1. orthorhombic Ta3VIr2 (#42): r²SCAN+rVV10 density of electronic states g(E) within roughly 0.2 eV on either side of the Fermi level 0.854 states/eV per atom
2. TiZrVTe6 (Cm), +1.6% biaxial strain in the (001) plane: DFT-LDA density of electronic states g(E) within roughly 0.2 eV on either side of the Fermi level 0.733 states/eV per atom, degree of spin polarisation around EF 53.91 %, largest atomic spin magnetic moment 1.307 μB
3. orthorhombic Li2CdPbO4 (#74), Imma order with 62% unlike pairs: MS0 (remark: doubtful: it includes the strain energy of another functional's geometry) configurational energy (P2/m ordering taken as zero) 94.40 meV/atom
4. K2PdS2 (Cmc21): DFT (PBEsol) median photon energy hν for optical transitions 4.379 eV
5. trigonal Ga3Se2S (#156): r²SCAN+D3(BJ) electron effective mass m* 0.21 m_0
6. CrCo8 (I4/mmm): GAM E_f 0.12 eV per atom
7. orthorhombic Ti12CO3N2 (#35), at 10 GPa: HSE06 hybrid DFT average volume per atom 11.7 Å^3/atom
8. tetragonal FePt3 (#139), +0.75% biaxial strain in the (001) plane: HSE06 hybrid DFT computed band gap Eg 0.00 eV
9. rhombohedral MgTi2C (#166): revTPSS density of electronic states g(E) within roughly 0.2 eV on either side of the Fermi level 0.565 states/eV per atom, average vF 2.616 10⁵ m/s
10. monoclinic Sr6AsP2At3 (#12), -2% uniaxial strain along [100]: DFT (PBEsol) average volume per atom 34.7 Å^3/atom
11. MgCdC2O6 (R-3), on the lattice of MgFeC2O6: MACE-MPA-0 (machine-learned potential) G_VRH 53.95 GPa, polycrystalline Young's modulus (Hill) 144.2 GPa, elastic modulus C11 269.0 GPa, elastic modulus C12 120.9 GPa, elastic modulus C13 104.9 GPa, elastic modulus C33 167.9 GPa
12. orthorhombic NbPd2 (#71): PBEsol+DMFT largest persistent d-electron local moment in the paramagnet 0.118 μB, maximum instantaneous local moment of a d shell 1.759 μB, quasiparticle mass renormalization 1.110
13. triclinic TeCl (#2): r²SCAN+D3(BJ) hole effective mass (harmonic mean over directions) 1.778 m_0
14. FePt2Zn (Pmmm), spins 120° spiral: DFT (PBEsol) density of electronic states g(E) within roughly 0.4 eV on either side of the Fermi level 0.841 states/eV per atom, largest atomic spin magnetic moment 2.999 μB, energy relative to the FM-initialized state 115.5 meV per Fe atom
15. tetragonal Sr2Pd3AuBi4 (#115): r2SCAN meta-GGA mass per unit volume 9.686 g/cc, average nearest-neighbor distance 2.918 Å, unit-cell edge length a 4.861 Å, c-axis lattice parameter 11.08 Å, average of the 4 shortest interatomic distances from the Au site 2.844 Å
16. rhombohedral Mo2SnC (#160): optB88-vdW (remark: doubtful: it includes the strain energy of another functional's geometry) E_f 0.02 eV per atom
17. rhombohedral C4Cl3CoO4Pb (#146): r²SCAN+D3(BJ) average volume per atom 20.1 Å^3/atom
18. orthorhombic Sr6ZnAl (#47): r2SCAN meta-GGA density of electronic states g(E) within roughly 0.4 eV on either side of the Fermi level 0.910 states/eV per atom
19. HgSnSe (P3m1): DFT-LDA average volume per atom 24.6 Å^3/atom
20. YRu3AlSn (P-6m2): PBEsol+DMFT largest persistent d-electron local moment in the paramagnet 0.282 μB, maximum instantaneous local moment of a d shell 1.516 μB, quasiparticle mass renormalization 1.341
21. orthorhombic La2LuSn2 (#71): DFT (PBEsol) computed band gap Eg 0.00 eV
22. rhombohedral Ti3Ru4Sb (#166): DFT (PBEsol) density of electronic states g(E) within roughly 0.2 eV on either side of the Fermi level 0.724 states/eV per atom
23. WPt5 (P4/mmm), on the lattice of CrPt5: MACE-MPA-0 (machine-learned potential) elastic modulus C44 99.48 GPa, ν_VRH 0.372, vL (polycrystal) 4.535 km/s, isotropic aggregate VS 2.050 km/s, ΘD (elastic) 278.2 K
24. hexagonal Pd2Ga3 (#194), on the lattice of Pd2Sn3: DFT (PBEsol) (remark: doubtful) density of electronic states g(E) within roughly 0.2 eV on either side of the Fermi level 0.486 states/eV per atom